Simulation summary

Task: estimate the r²SCAN result for a Pt/Si(110) Schottky junction.
Answer: interface energy -4.36 J/m²

Task: estimate the r²SCAN result for a PtGe/CdSe(0001) Schottky junction.
Answer: interface energy 0.921 J/m²

Task: estimate the r²SCAN result for a W/ZnSe(110) Schottky junction.
Answer: interface energy 2.21 J/m²

Task: estimate the r²SCAN result for a Hf5Si3/Ge(100) Schottky junction.
Answer: interface energy 0.599 J/m²

Q: What does r²SCAN give for a Nb/AlGaAs2(110) Schottky junction?
A: The interface energy is 0.386 J/m².

Task: estimate the r²SCAN result for a LaSi/SiGe(100) Schottky junction.
Answer: interface energy 0.522 J/m²

Task: estimate the r²SCAN result for a NiGe/InAlAs2(110) Schottky junction.
Answer: interface energy 1.01 J/m²

Q: What does r²SCAN give for a Pb/CdZnTe2(001) Schottky junction?
A: The interface energy is 0.282 J/m².

Q: What does r²SCAN give for a CoAl/BP(110) Schottky junction?
A: The interface energy is 2.13 J/m².

Task: estimate the r²SCAN result for a NiSi2/BP(110) Schottky junction.
Answer: interface energy 1.43 J/m²

Q: What does r²SCAN give for a Cu/GaSb(100) Schottky junction?
A: The interface energy is 0.940 J/m².

Q: What does r²SCAN give for a WGe2/InAs(110) Schottky junction?
A: The interface energy is 1.12 J/m².

Q: What does r²SCAN give for a Ga/Si(111) Schottky junction?
A: The interface energy is 0.671 J/m².

Q: What does r²SCAN give for a CoSi2/Si(110) Schottky junction, with segregated Ge?
A: The interface energy is 1.08 J/m².

Q: What does r²SCAN give for a PtSi/InP(110) Schottky junction?
A: The interface energy is 0.792 J/m².

Task: estimate the r²SCAN result for a PdIn/InAs(100) Schottky junction.
Answer: interface energy 0.766 J/m²

Q: What does r²SCAN give for a Zr/InAlAs2(001) Schottky junction?
A: The interface energy is -1.14 J/m².

Task: estimate the r²SCAN result for Hf on InAs(001).
Answer: interface energy -0.605 J/m²

Task: estimate the r²SCAN result for a GdSi/ZnSe(110) Schottky junction.
Answer: interface energy -1.62 J/m²

Q: What does r²SCAN give for a HfB2/CdS(0001) Schottky junction?
A: The interface energy is 0.0213 J/m².

Q: What does r²SCAN give for an Y3Ge5/InP(100) Schottky junction?
A: The interface energy is -0.278 J/m².

Q: What does r²SCAN give for a HfN/CdZnTe2(110) Schottky junction?
A: The interface energy is 0.926 J/m².

Task: estimate the r²SCAN result for a Tm/GaSb(100) Schottky junction.
Answer: interface energy -2.47 J/m²

Task: estimate the r²SCAN result for an Au/CdZnTe2(110) Schottky junction.
Answer: interface energy 0.640 J/m²

Task: estimate the r²SCAN result for a Ca/AlGaSb2(110) Schottky junction.
Answer: interface energy -2.54 J/m²

Task: estimate the r²SCAN result for a NiSi/ZnSe(110) Schottky junction.
Answer: interface energy 1.46 J/m²

Q: What does r²SCAN give for RuO2 on Ge(001)?
A: The interface energy is -1.10 J/m².

Q: What does r²SCAN give for a CoAl/AlGaAs2(110) Schottky junction?
A: The interface energy is 1.49 J/m².

Q: What does r²SCAN give for NiGe on InGaP2(001)?
A: The interface energy is 0.968 J/m².

Task: estimate the r²SCAN result for a Cr/Si(100) Schottky junction.
Answer: interface energy 0.958 J/m²

Q: What does r²SCAN give for a Pd/Ge(110) Schottky junction?
A: The interface energy is -2.99 J/m².

Q: What does r²SCAN give for a Zn/ZnTe(001) Schottky junction?
A: The interface energy is 0.691 J/m².